HSE06 on r2SCAN+rVV10 geometries run on wurtzite-type GaN with magnesium substituted on 16.7% and zirconium on 16.7% of the cation sites, stress-free, one quasi-random Ga32Mg8Zr8N48 cell (remark: this method missed its lab check) finished: calculated VBM–CBM gap (counting any defect levels) = 2.94 eV
LAK + Boltzmann transport with a constant mean free path run on titanium diantimonide (space group I4/mcm), r2SCAN structure (remark: not checked against measurements) finished: transverse Lorentz-force magnetoresistance Δρ/ρ (mean over three axes, B × MFP = 100 T nm) = 3.3 %, transverse Lorentz-force magnetoresistance Δρ/ρ (mean over three axes, B × MFP = 1000 T nm) = 100 %, longitudinal orbital MR ratio [ρ(B) − ρ(0)]/ρ(0) at Bℓ = 100 T nm, three-axis mean = 2.5 %, longitudinal orbital MR ratio [ρ(B) − ρ(0)]/ρ(0) at Bℓ = 1000 T nm, three-axis mean = 41 %
one-shot HSE06 on r2SCAN+rVV10 orbitals and geometries run on a free-standing (001) film of 8 cation layers cut from polar orthorhombic (Pca21) Hf0.5Zr0.5O2, polar axis c, Hf and Zr in alternate planes, 1×2 cell, with 1 × (O²⁻ added on the positive face and O²⁻ taken off on the negative face) per 53 Å² cell (remark: this method missed its lab check; the k-mesh can miss a band edge) finished: ionisation potential from the bulk valence band maximum at the positively polarised face = 8.24 eV, bulk-referenced ionization potential of the negatively polarized surface = 8.66 eV
rev-vdW-DF2 run on Au substituting for Se in free-standing monolayer InSe (remark: the same atoms are lower as another defect; such values missed their lab check) finished: transition level ε(0/+) measured from the VBM = 1.05 eV, donor ionization energy (0/+) = 0.41 eV, vacuum-referenced (+1/0) charge transition level = -5.11 eV
r2SCAN+rVV10 run on non-crystalline Al2O3 with 7.2 surface OH groups per square nanometer, reaction O-H* + RuCpEt(CO)2 → O-RuEt(CO)2* + CpH (RuCpEt(CO)2 = dicarbonyl(cyclopentadienyl)(ethyl)ruthenium), 1.11 nm² cell (remark: one patch of a glass that a learned potential made; the slab has a lower form) finished: Bader net atomic charge of the reacting H at the saddle point = 0.44 e, Bader net atomic charge of the reacting Ru at the saddle point = 0.99 e
DFT-PBEsol run on LaAlO3 perovskite, (110) film at -2% biaxial strain, space group Imma (remark: not checked against measurements) finished: minimum Γ-point optical phonon wavenumber (20-atom cell, without LO/TO splitting) = 72 1/cm, Gamma-point frequency of the top optical branch (20-atom cell, nonanalytic term omitted) = 781 1/cm
r2SCAN+rVV10//rev-vdW-DF2 run on conversion of RuCl2(CO)3* + SiH3* to RuCl(CO)3* + SiH3Cl* on the Ru/Si-terminated (110) slab of RuSi in its CsCl-type phase (remark: this method puts whole depositions too far uphill) finished: ΔE_rxn (species adsorbed separately) = -0.60 eV
scalar-relativistic r2SCAN run on an isolated pair of neutral H and Zr atoms, lowest electronic state found, classical scattering by the repulsive part of the potential, H striking Zr at rest, by laboratory energy (remark: not checked against measurements) finished: nuclear stopping cross section at 101 eV = 2.42 eV Å², nuclear stopping cross section at 303 eV = 3.28 eV Å², nuclear stopping cross section at 1011 eV = 3.60 eV Å², nuclear stopping cross section at 3033 eV = 3.40 eV Å²
PBEsol on r2SCAN geometries run on Mo on Ta's site in amorphous Ru50Ta50, mean over sites (remark: not checked against measurements; a learned potential made the glass; only 2 sites gave a value) finished: formation energy of the substitutional atom, bulk Mo and Ta references = 0.51 eV
PBEsol ΔSCF on r2SCAN+rVV10 geometries run on clean RuAl(110), Br atom (bonded to 2 Ru of the surface) of reacted TiBr4 (split into Br3Ti (on Al and Ru) and Br (on Ru)), coverage 1.00 per nm² (remark: its lab check passed, but had no case like this; other products may be lower) finished: Br 3d5/2 core-level binding energy relative to EF (calibrated against one experimental peak) = 69.03 eV
B2GP-PLYP-D3(BJ)//ωB97X-D3(BJ) run on gas-phase dissociative ionization e⁻ + PHEt → PH⁺ + C2H5 + 2 e⁻ (remark: not checked against measurements) finished: thermodynamic threshold (T = 0 K) = 12.75 eV
r2SCAN+rVV10 run on otherwise H-terminated Si(001)-(2×1), reaction H* + Br* → HBr(g) (recombinative desorption) at neighbouring atoms of two dimers in one row (Si-H and Ge-Br), 2.36 nm² cell (remark: this method missed its lab check on barriers; no saddle was found) finished: activation energy Ea = 2.87 eV
PBEsol ΔSCF on r2SCAN+rVV10 geometries run on Si(100)-(2×1) with every dimer capped by one OH and one H, the OH groups aligned on one side of the row, Cl atom (bonded to Zr; one of 4 alike) of intact adsorbed ZrCl4, coverage 0.85 per nm² (remark: not checked against measurements) finished: Cl 2p3/2 binding energy minus that of Cl bonded to Zr in gaseous ZrCl4 = -3.27 eV
LAK on r2SCAN geometries run on In-Ga-Zn oxide (amorphous, 1:3:6 metal atomic ratio), O atom (bonded to 1 Ga and 2 Zn; 2.67 Å from the defect) at interstitial H (charge -1; as H on metal; nearest metals Zn at 1.6 Å, Ga at 2.4 Å, Zn at 2.8 Å, Zn at 2.9 Å and Zn at 3.0 Å) (remark: such values missed their lab check; a learned potential made the glass; usually not the lowest form at this charge) finished: oxygen-17 quadrupolar coupling C_Q = 4.21 MHz
HSE06 (partly with r2SCAN force constants) + T-matrix and Boltzmann transport run on rutile tin(IV) oxide, substitutional Ge on the Sn site, neutral, 1e20 defects/cm³ (remark: the same calculation in r2SCAN missed its lab check) finished: 300 K lattice thermal conductivity k⊥c = 37.5 W/m·K, lattice contribution to the thermal conductivity in the c direction at 300 K = 55.2 W/m·K
DFT (r2SCAN) run on Rh-for-Ta substitution in amorphous Ta40W35Si25, mean over sites (remark: a learned potential made the glass) finished: Rh Bader charge = -0.88 e, Bader atomic volume of Rh = 17.1 Å^3, magnetic moment on Rh = 0.0 Bohr magnetons, distance from Rh to its nearest neighbor = 2.42 Å